DFT results

Calculations on the (10-10) face of AlCu2InO4 [#164] (13.3 Å film) with GGA-PBEsol yield a VBM depth below vacuum of 4.90 eV.
With GGA-PBE, we obtain for a 2D sheet of HfSSe [#156] (4 layers) (remark: doubtful) a VBM depth below vacuum of 5.75 eV.